dilithium cyanamide (I4/mmm); r²SCAN; mean surface energy of the equilibrium shape 0.37 J/m²; share of the equilibrium shape on its main form of face 100 %; flatness of the equilibrium shape 1; elongation of the equilibrium shape 1.68; sphericity of the equilibrium shape 0.80; formation energy of a 5 nm particle -0.725 eV per atom
Sr2AsI (R-3m); r2SCAN+rVV10; formation energy -1.71 eV per atom
RaPd3 (R-3m); r²SCAN (remark: the magnetic order is undecided); largest atomic moment 0.15 μB; magnetisation 0.04 T; size of the spin polarisation at Fermi level 27 %; lead of parallel spins over the best other order 2 meV per magnetic atom
Si–NH–Si(O)(O) dimer functionalized with H2N– (left) and –CH3 (right) at +2% applied strain; GGA-PBE; strain and crowding energy 0.56 eV per dimer; ionisation energy 3.71 eV